Computed values

SevenNet-l3i5 (machine-learned potential) gives Pd4GeSi3 (Pm) ((010) biaxial strain, ε = -2%) a V/N of 15.4 Å³ per atom.